Computed values

orthorhombic BeZn$_{2}$S$_{3}$ (space group Imm2, #44); TM (remark: doubtful: the cell isn't fully relaxed); volume per atom: 17.5 Å³ per atom